First-principles data

Substitutional Cl on the O site in cubic O$_{3}$Y$_{2}$ (charge -1, spin 1, about C1 symmetry, nucleus: Y with 6 O at 2.23 to 2.37 Å, 3.53 Å from the atom with the most spin, mean of 2 alike) was studied in DD-PBE0 on HSE06 geometries (remark: hardly checked against measurements for such a metal; the orbital term is left out, and may be large; the isotropic part lacks core polarization), where its isotropic hyperfine constant a of yttrium-89 equals -12.7 MHz and its ⁸⁹Y dipolar hyperfine coupling constant T (A∥ = A$_{iso}$ + 2T) equals -1.67 MHz.
Within r²SCAN on HSE06 geometries, a pair made of substitutional Y on the Al site and substitutional B on the Al site in AlN (charge -1, spin 1/2, about Cs symmetry, nucleus: Y with 5 N at 2.16 to 2.62 Å, part of the defect, 3.17 Å from the atom with the most spin) (remark: the isotropic part lacks core polarization) is found to have an isotropic hyperfine constant a of yttrium-89 of -17.5 MHz and a ⁸⁹Y dipolar hyperfine coupling constant T (A∥ = A$_{iso}$ + 2T) of -0.67 MHz.